## IrCo2Al, (110) film, about 7 Å thick, with Cu for the outermost Al
DFT (PBEsol) results
vacuum work function: 5.1 eV